First-principles data

LAK on r2SCAN geometries run on amorphous InGaZnO4 quenched at 3 K/ps, O atom (bonded to 2 In, 1 Ga and 1 Zn; 3.61 Å from the defect) at interstitial H (charge -1; as a hydroxyl; nearest metals Ga at 2.2 Å, In at 2.5 Å, Zn at 2.6 Å, Ga at 2.7 Å and Ga at 2.8 Å) (remark: such values missed their lab check; a learned potential made the glass; it may ionize in a larger cell; metals trap two of the electrons, and in HSE06 such forms are almost never as stable as charge +1; includes a lasting rearrangement of the glass) finished: ¹⁷O C_Q = -3.64 MHz